Computed values

Task: estimate the PBEsol result for a (110) slab of tetragonal TiCrN2 (P4/mmm, No. 123) (film 4.2 angstroms in thickness).
Answer: mean distance to the nearest neighbour 1.966 Å, distance between the film's outermost nuclei 2.287 Å and shortest distance between two atoms 1.948 Å

Task: estimate the PBEsol result for a (11-20) slab of wurtzite SiC (H-terminated 7.7 Å slab).
Answer: surface energy relative to the bulk and H2 molecules 0.015 J/m²

Q: What does MACE-MPA-0 (machine-learned potential) give for a (11-20) slab of rhombohedral HfZrSe4 (R-3m, No. 166) (film 10.0 angstroms in thickness)?
A: The surface energy is -0.08 J/m2.

Q: What does GFN1-xTB (tight binding) give for monoclinic Si3GeC2 (C2, No. 5) (remark: doubtful: it relaxed to a cell whose proportions differ from the given one's by over 8%)?
A: The density of states within about 0.4 eV of the Fermi level is 0.158 states/eV per atom and the energy of mixing from SiGe and SiC in the Imm2 structure is 63.99 meV/atom.

Task: estimate the PBE result for a (010) slab of monoclinic PtNiGe2 (P21/m, No. 11) (film 5.4 angstroms in thickness) (remark: doubtful: it includes the strain energy of another functional's geometry).
Answer: surface energy 1.26 J/m2

Q: What does PBE give for a (100) slab of orthorhombic CuAl5 (Cmmm, No. 65) (film 7.9 angstroms in thickness)?
A: The work function is 4.39 eV.

Task: estimate the SCAN result for a (001) slab of tetragonal FeGa3 (P42/mnm, No. 136) (film 9.7 angstroms in thickness) (remark: doubtful).
Answer: work function 4.45 eV

Q: What does HSEsol give for BaSnO3 (Imma)?
A: The computed band gap is 2.29 eV.
Experiment gives BaSnO3 (phase not stated) a band gap of 2.99 eV (single crystal, 297 K, indirect, undoped, extrapolated absorption edge, optical absorption).

Task: estimate the PBE+D3(BJ) result for In4Se3S (Cm).
Answer: electron effective mass 0.09 m_e

Task: estimate the PBEsol result for P on the As site (next to 1 Ga and 3 In) in CuPt-type InGaAs2 (sublattice concentration 1/14).
Answer: lattice constant a 4.145 Å, lattice constant c 20.40 Å, mean distance from the doped site to its 4 nearest neighbours 2.485 Å and change in volume per atom -0.808 %

Q: What does rSCAN give for a (100) slab of tetragonal LaCu2Si2 (I4/mmm, No. 139) (film 8.2 angstroms in thickness) (remark: doubtful: it includes the strain energy of another functional's geometry)?
A: The surface energy is 1.52 J/m2.

Q: What does PBE give for a (010) slab of orthorhombic NbMo2 (Fmmm, No. 69) (film 9.0 angstroms in thickness)?
A: The density of states within about 0.2 eV of the Fermi level is 0.790 states/eV per atom.